First-principles data

| compound | space group | case | functional | remark | result |
|---|---|---|---|---|---|
| cubic yttrium sesquioxide | - | zirconium dopant on an yttrium site, Y site with 6 O ligands, mean bond length 2.28 Å, net spin moment 0 μB when the charge is +1 and 1 μB when it is 0, metastable geometry at charge +1 | DD-r2SCAN | from an extrapolated curve; such values missed their lab check | relaxation energy (charge 0, from the geometry of charge +1) 1.17 eV; Huang Rhys factor (charge 0, from the geometry of charge +1) 26 |
| gaseous C7F8 | - | name: octafluorotoluene | binary-encounter-Bethe (BEB) theory on G0W0 levels//ωB97X-D3(BJ) | not checked against measurements | electron-impact ionization rate coefficient (Maxwellian electrons, kT = 2 eV) 1.6e-16 m³/s; electron-impact ionization rate coefficient (Maxwellian electrons, kT = 3 eV) 1.6e-15 m³/s; electron-impact ionization rate coefficient (Maxwellian electrons, kT = 5 eV) 1.3e-14 m³/s; electron-impact ionization rate coefficient (Maxwellian electrons, kT = 10 eV) 8.9e-14 m³/s |
| diamond cubic Si | Fd-3m | Se on Si's site next to Zn on Si's site, charge +1, spin 1/2, about Cs symmetry | r2SCAN on HSE06 geometries | probably depends on the cell's size | net spin on all the Se atoms 0.01 electrons; net spin on all the Si atoms 0.90 electrons; net spin on all the Zn atoms 0.09 electrons |
| aqueous cleavage of the P-O bond of PO(OH)2-OPO(OH)2 (a cluster model of phosphosilicate glass) by F⁻ | - | with 3 extra explicit water molecules and 1 M etchant, via an associative route | r2SCAN-D4/SMD//B3LYP-D4 | this method missed its lab check | log10 of the Eyring rate per bond in s⁻¹ (25 °C, 1 mol/L of etchant) -3.2 |
| amorphous In-Ga-O with In:Ga = 1:1 | - | O atom (bonded to 3 Ga; 3.26 Å from the defect) at an O vacancy (charge 0; the missing O was bonded to 3 Ga; nearest metals Ga at 1.4 Å, Ga at 1.9 Å, Ga at 2.3 Å, In at 3.4 Å and Ga at 3.7 Å) | HSE06 on r2SCAN geometries | such values missed their lab check; a learned potential made the glass | quadrupole coupling C_Q of ¹⁷O 4.23 MHz |
| amorphous Ga-Zn-O with Ga:Zn = 1:1 | - | Zn atom (bonded to 4 O; to 6 O without the defect; 3.34 Å from the defect) at interstitial H (charge -1; as a hydroxyl; nearest metals Zn at 2.3 Å, Zn at 2.4 Å, Ga at 2.6 Å, Zn at 2.9 Å and Ga at 2.9 Å) | r2SCAN meta-GGA | not checked against measurements; a learned potential made the glass; metals trap two of the electrons; includes a lasting rearrangement of the glass; without the cell's charged background, about 0.2 eV higher per unit of positive charge; with the core hole its sign may differ | initial-state Zn 1s binding-energy shift (relative to its element's mean in the defect-free film) -0.17 eV; initial-state Zn 1s binding-energy shift (relative to the same atom without the defect) 0.46 eV |
| amorphous Ga-Zn-O with Ga:Zn = 1:2 | - | O atom (bonded to 1 Ga and 2 Zn; 2.67 Å from the defect) at an O vacancy (charge +2; the missing O was bonded to 1 Ga and 3 Zn; nearest metals Ga at 2.1 Å, Zn at 2.3 Å, Zn at 2.4 Å, Zn at 2.5 Å and Zn at 3.2 Å) | r2SCAN meta-GGA | such values missed their lab check; a learned potential made the glass | quadrupole coupling C_Q of ¹⁷O 3.04 MHz; field-gradient asymmetry η 0.66 |
| clean AlN(10-10) | - | F atom (bonded to C; one of 4 alike) of intact adsorbed hexafluoroacetylacetone (enol), coverage 1.08 × 10¹⁴ cm⁻² | r2SCAN ΔSCF on r2SCAN+rVV10 geometries | not checked against measurements; at best metastable, as a reacted form is lower | core-level F 1s binding-energy shift (relative to F bonded to C in gaseous Hhfac, a weighted mean over 5 such atoms) -0.44 eV; initial-state part of the F 1s shift (relative to F bonded to C in gaseous Hhfac, a weighted mean over 5 such atoms) 0.55 eV; final-state (screening) part of the F 1s shift (relative to F bonded to C in gaseous Hhfac, a weighted mean over 5 such atoms) -0.99 eV |
| otherwise clean GaP(001)-2×4, mixed-dimer model | - | reaction H2(g) + Cl* → H* + HCl(g) (exchange with a surface group; the molecule's H atom bonds to the surface group's Cl atom, and the rest of the molecule stays on the surface) at a surface Ga atom, adsorbate on an adjacent P: H, cell area: 2.36 nm² | RPBE//r2SCAN+rVV10 | not checked against measurements | activation barrier (from the adsorbed state) 1.43 eV; transition-state energy (relative to the separated reactants) 1.44 eV; reverse barrier (largest rise from a minimum to a saddle) 0.52 eV |
| bare Al(111) | - | ordered monolayer of the carboxylic acid C13H10O2 (R-COOH → RCOO* + ½ H2, R = biphenyl-4-yl), 3.63 molecules per nm², 1 per cell | optB88-vdW on rev-vdW-DF2 geometries | not checked against measurements; noisy by about 0.05 eV | work function of the uncoated surface 4.22 eV |
| Au(111) (clean surface) | - | ordered monolayer of the carboxylic acid C7HF5O2 (R-COOH → RCOO* + ½ H2, R = pentafluorophenyl), 2.75 molecules per square nanometre, with 1 in the computational cell | rev-vdW-DF2 | this kind of calculation missed its lab check; such tilts were far too large; without the herringbone reconstruction | tilt of the tails from the surface normal 55 degrees |
| quartz (silicon(IV) oxide) | P3221 | aluminum dopant on a silicon site next to lithium in an interstitial position, charge -1, spin 1/2, about C1 symmetry, nucleus: Si with 4 O at 1.63 to 1.70 Å and 1 Li at 2.62 Å, 2.65 Å from the atom with the most spin | DD-PBE0 on HSE06 geometries | this charge is never the stable one; the isotropic part lacks core polarization | isotropic ²⁹Si hyperfine coupling a -86.3 MHz; axial ²⁹Si hyperfine coupling b (A∥ = a + 2b) -13.1 MHz |
| gas-phase WOCl4 + In(CH3)3 ligand-exchange product complex before dissociation into WO(CH3)Cl3 and In(CH3)2Cl | - | singlet state | ωB97X-D3(BJ) | - | entropy at 298 K and 1 bar relative to the separated reactants -177.4 J/(mol K); Cl-In distance (additional bond between the two reactants) 2.60 Å; Cl-In Mayer bond order (additional bond between the two reactants) 0.40; total Hirshfeld charge on the first reactant's atoms -0.15 e |
| the aqueous cleavage of the B-N bond of B(NH2)2-NHB(NH2)2 (a cluster model of boron nitride) by HF with H3O⁺ | - | 3 further explicit waters, etchant at 1 mol/L, its parts already together, associative path | r2SCAN-D4/SMD//B3LYP-D4 | this method missed its lab check; in ωB97M-V/SMD it lies below a neighboring minimum, so is no barrier from that side | Gibbs energy of the third transition state relative to the separated reactants (H transfer, 25 °C) -66.1 kJ/mol; Gibbs energy of the fourth transition state relative to the separated reactants (H transfer, 25 °C) -67.9 kJ/mol |
| ion-pair production in the gas phase (e + NbCl5(C2H4) → C2H4⁺ + NbCl5⁻ + e) | - | - | r2SCAN-D4//ωB97X-D3(BJ) | not checked against measurements | thermochemical threshold energy at 0 K 7.44 eV |
| COOH adsorbed on Ru(0001) precovered with 3.1 Me-amd per nm² | - | 1.59 nm² cell, Me-amd: N,N'-dimethylacetamidinate | RPBE//rev-vdW-DF2 | the same calculation in rev-vdW-DF2 missed its lab check on clean surfaces | formation energy (against H2O(g), CH4(g) and H2(g)) 2.72 eV |
| one niobium atom incorporated on the aluminum sublattice of RhAl at 4.3 Å below the Al/Rh-terminated (110) face | - | - | BEEF-vdW on rescaled rev-vdW-DF2 geometries | the same calculation in rev-vdW-DF2 missed its lab check on pure metals | substitution energy (Nb taken from solid Nb, Al returned to solid Al) 1.85 eV |
| the aqueous oxidation of the Si-C bond of Si(OH)2F-CH3 (a cluster model of a low-k organosilicate) by HO2⁻ | - | 3 further explicit waters, etchant at 1 mol/L, multistep oxidation | DLPNO-CCSD(T)/CBS//B3LYP-D4 plus ωB97M-V/SMD solvation | this method missed its lab check | Gibbs energy of the reactant complex relative to the separated reactants (25 °C) -16.5 kJ/mol; Gibbs energy of the first transition state relative to the separated reactants (Si-O forms, 25 °C) 18.8 kJ/mol; Gibbs energy of the intermediate relative to the separated reactants (adduct, 25 °C) -8.3 kJ/mol; Gibbs energy of the second transition state relative to the separated reactants (C-O forms, Si-C breaks, O-O breaks and H transfer, 25 °C) 87.9 kJ/mol; Gibbs energy of the product complex relative to the separated reactants (25 °C) -349.1 kJ/mol |
| Ag atom dissolved interstitially in amorphous Zr2Al2O7 | - | charge state -1, EF at midgap, averaged over the lowest-energy site of each cell | r2SCAN+rVV10 on r2SCAN geometries | not checked against measurements; a learned potential made the glass; charge or spin leaves the guest in some cells | solution energy (against bulk Ag) 3.95 eV; solution energy (against a free Ag atom) 0.78 eV |
| In-Ga-Zn oxide (amorphous, 5:1:6 metal atomic ratio) | - | Zn atom (bonded to 4 O; 3.61 Å from the defect) at interstitial H (charge -1; as H on metal; nearest metals Zn at 1.7 Å, In at 1.9 Å, Zn at 2.2 Å, Zn at 3.3 Å and In at 3.5 Å) | HSE06 on r2SCAN geometries | such values missed their lab check; a learned potential made the glass; usually not the lowest form at this charge | quadrupole coupling C_Q of ⁶⁷Zn 21.4 MHz |
| WCl6(ads) → WCl5(ads) + Cl(ads) on WSi2(112) (tetragonal, Si termination, H precoverage 7.2 nm⁻²) | - | 1.24 nm² surface supercell | RPBE//rev-vdW-DF2 | the layer rearranges into a higher form than its reference, and a lower one may exist; a ligand has nearly left the adsorbed molecule; no saddle, and the path may rise further; the top lies below the separated reactants or products | energy of the proposed path's top above the adsorbed reactant -0.09 eV |
| bond cleavage in isolated AsH2(NiPr2)⁻ giving AsH2⁻ + NiPr2 | - | - | ωB97M-V//ωB97X-D3(BJ) | not checked against measurements; the ion is at best metastable | dissociation energy at 0 K 0.34 eV |
| θ-aluminum(III) oxide | C2/m | magnesium dopant on an aluminum site next to hydrogen in an interstitial position, charge +1, spin 1/2, on the Al site with 6 O at a mean 1.93 Å, about C1 symmetry, nucleus: O with 2 Al at 1.73 Å and 1 Mg at 1.94 Å, 2.82 Å from the atom with the most spin | PBEsol on HSE06 geometries | HSE06, which gave the structure, may spread the hole too far | isotropic ¹⁷O hyperfine coupling a -2.85 MHz; axial ¹⁷O hyperfine coupling b (A∥ = a + 2b) -7.37 MHz; quadrupole coupling eQVzz/h of ¹⁷O 2.54 MHz; net spin on the atom (in its Voronoi cell) 0.047 electrons |
| cleavage of the Ti-O bond in Ti(OSiH3)2(OH)-OSiH3 (a model cluster for Ti silicate) by aqueous H3PO4 | - | plus 3 explicit H2O, etchant conc. 1 M, route beginning with attachment of the incoming group to the metal | r2SCAN-D4/SMD//B3LYP-D4 | this method missed its lab check; the change with temperature is unreliable; rough, as its top isn't a saddle; the metal has fewer neighbors than in many solids, so may react far more easily than its film; the metal may hold too few waters; ωB97M-V's barriers on metals are below measured ones; forms with a further bridge, which can be much lower, were left out | log10 of the Eyring rate per bond in s⁻¹ (80 °C, 1 mol/L of etchant) 5.4; log10 of the Eyring rate per bond in s⁻¹ (160 °C, 1 mol/L of etchant) 6.3 |
| a-InGaZnO4 at a low density of 5.24 g/cm³ | - | In atom (neighbours O at 2.05, 2.06, 2.06 and 2.11 Å; nearest metal Zn at 3.15 Å; 3.94 Å from the defect) at an O vacancy with one H 2.5 Å away (charge 0; as H on metal; the missing O was bonded to 1 In, 1 Ga and 1 Zn; the metals nearest to the vacant site are In at 2.0 Å, Zn at 2.2 Å, In at 2.6 Å, Ga at 3.1 Å and Zn at 3.1 Å) | r2SCAN meta-GGA | not checked against measurements; a learned potential made the glass; this method's Ga and In couplings were 30 to 70% too small in two measured radicals; the isotropic part lacks core polarization; this form is never the stable one in HSE06 | isotropic ¹¹⁵In hyperfine coupling 40.8 MHz; principal ¹¹⁵In hyperfine value (smallest in size) 39.9 MHz; principal ¹¹⁵In hyperfine value (middle in size) 40.6 MHz; principal ¹¹⁵In hyperfine value (largest in size) 41.8 MHz |
| reaction 2 Ni(dmap)2(g) + 13 Al(CH3)2Cl(g) → Ni2Al3(s) + 7/2 Al(dmap)(CH3)2(g) + 1/2 Al(dmap)Cl2(g) + 6 Al(CH3)Cl2(g) + 13/2 C2H2(g) + 13 H2(g) | - | dmap: 1-dimethylamino-2-propoxide | r2SCAN+rVV10//rev-vdW-DF2 | this method missed its lab check, putting depositions too far uphill | electronic reaction energy 12.08 eV; reaction free energy with each gas at 1 bar (200 °C) 2.47 eV; reaction free energy with each gas at 1 bar (300 °C) 0.97 eV; reaction free energy with each gas at 1 bar (400 °C) -0.57 eV |
| reaction Cu(P(CH3)3)(Cp)* → Cu(cyclo[CCHCHCHCH])(P(CH3)3)* + H* on Al-terminated θ-CuAl2(001) precovered with 16.4 H per nm² | - | 1.83 nm² surface supercell | harmonic transition-state theory on rev-vdW-DF2 | this method missed its lab check on clean surfaces' barriers; the surface itself rearranges; the layer rearranges into a higher form than its reference, and a lower one may exist; may include a further rebuilding of the surface; may be too fast, as any rise to the separated fragments isn't counted | log10 of the forward rate constant in s⁻¹ (200 °C) -1.0; log10 of the forward rate constant in s⁻¹ (300 °C) 1.6; log10 of the forward rate constant in s⁻¹ (400 °C) 3.5; log10 of the reaction probability per collision from the gas (300 °C, if the layer doesn't block it) -10.2 |
| polar orthorhombic (Pca21) Hf0.5Zr0.5O2 with Sr on 6.25% of the cation sites and compensating vacancies on 3.12% of the O sites | - | (001) film at 0% biaxial strain, one quasi-random Hf15Zr15Sr2O62 cell | r2SCAN+rVV10 | - | mean polar displacement of the anions from their fluorite sites 0.276 Å |
| monoclinic ZrO2(-111) hydroxylated to 4.5 bridging OH/nm² | - | reaction O-H* + Zr(NEt2)4 → O-Zr(NEt2)3* + HNEt2 (first ligand exchange), 1.33 nm² surface cell | HSE06-D3(BJ)//r2SCAN+rVV10 | r2SCAN+rVV10 missed its lab check on barriers; a barrierless path may exist | activation barrier (from the adsorbed state) 0.20 eV; transition-state energy (relative to the separated reactants) -2.19 eV; reverse barrier (from the adsorbed products) 0.86 eV |
| amorphous GeSe | - | reaction Ge-Ge + H2 → Ge-H + H-Ge of one molecule with one Ge-Ge bond, lowest found in a search over such bonds | rev-vdW-DF2 on r2SCAN+rVV10 geometries | the same calculation in r2SCAN+rVV10 missed its lab check on reaction energies; a learned potential made the glass | reaction energy (from the free gas and the empty glass, negative if favourable) 0.40 eV |
| F-43m BAs with [Se_As] = 1.1×10²¹ cm⁻³ (3.12% of As sites) | - | periodically repeated neutral dopants, lattice constants fixed at the undoped r2SCAN values, no SOC | LAK on r2SCAN geometries | not checked against measurements | number of free electrons per dopant 1 |
| SiF3N(CH3)2* → N(CH3)2* + SiF3* step on the Ni/Si-terminated NiSi(010) slab (bulk axes ordered b < a < c) | - | - | RPBE//rev-vdW-DF2 | - | energy of the transition state relative to the gas-phase reactant 0.97 eV |